Calculated properties

CH2CHCC* on Mo(111) by rev-vdW-DF2 -> shortest adsorbate-to-substrate C–Mo bond distance 2.11 Å, max. C-C bond length (adsorbate) 1.47 Å, r_max(C–H), adsorbate-internal bonds 1.12 Å